Simulation summary

TaNb2Rh3 (P4/mmm, no. 123), neutral Ta(Nb), 24-atom simulation cell | DFT-PBEsol | density of states within about 0.4 eV of the Fermi level 0.790 states/eV per atom
Hf5ZrC4N2 (P3m1), Cl substituting for C (site 1 of 4), 1 in 16 | hybrid DFT (HSE06) | density of states within about 0.4 eV of the Fermi level 0.155 states/eV per atom
Y5Ru2Au (Fmmm, no. 69), Ag(Au), 1 out of 4 | optB86b-vdW | density of states within about 0.4 eV of the Fermi level 0.817 states/eV per atom
NbWSe4 (Pm, no. 6) | DFT (LDA) | density of states within about 0.4 eV of the Fermi level 0.486 states/eV per atom
Y2ZrP3 (I4/mmm) | DFT (LDA) (remark: doubtful: the average over energy may be far from the value at the Fermi level itself, and can even change the other way) | density of states within about 0.4 eV of the Fermi level 0.288 states/eV per atom
CsCl-type TiRu, Mo(Ru), 1 out of 16 | DFT (r2SCAN) | density of states within about 0.4 eV of the Fermi level 0.289 states/eV per atom
PtNiCu2Al6 (P3m1, no. 156), neutral V(Al) (site 3 of 6), 30-atom simulation cell | vdW-DF2 | density of states within about 0.4 eV of the Fermi level 0.230 states/eV per atom
MgCu2SbS4 (I-42m, no. 121), Au(Cu), 1 out of 8 | rev-vdW-DF2 (remark: doubtful: the average over energy may be far from the value at the Fermi level itself, and can even change the other way) | density of states within about 0.4 eV of the Fermi level 0.335 states/eV per atom
Ag2ClF2 (Fddd, no. 70) | hybrid DFT (HSE06) | density of states within about 0.4 eV of the Fermi level 0.392 states/eV per atom
Sc4Sb2AsTe (P2/m, no. 10), W(Sc) (next to 2 As, 3 Sb and 1 Te), 1 out of 16 | DFT (r2SCAN) | density of states within about 0.4 eV of the Fermi level 0.338 states/eV per atom
SnGe4C (I-4m2, no. 119) | r2SCAN+D3(BJ) | density of states within about 0.4 eV of the Fermi level 0.177 states/eV per atom
Ti5Al2C2N (R-3m, no. 166), Sn(Ti) (next to 3 C), 1 out of 20 | SOGGA | density of states within about 0.4 eV of the Fermi level 0.409 states/eV per atom